{"compound": "InGaZnO4 quenched into the amorphous state at 270 K ps⁻¹", "system": "12 O atoms (those within 4 Å of the defect) at an O vacancy (charge +2; the missing O was bonded to 1 Ga and 2 Zn; nearest metals Zn at 2.2 Å, Zn at 2.4 Å, Ga at 2.5 Å, Ga at 2.7 Å and Ga at 2.7 Å)", "method": "DFT-r2SCAN", "remark": "not checked against measurements; a learned potential made the glass; includes a lasting rearrangement of the glass; without the cell's charged background, about 0.2 eV higher per unit of positive charge", "average O 1s XPS binding-energy shift (initial-state approximation, referenced to the same atoms without the defect) [eV]": 0.28}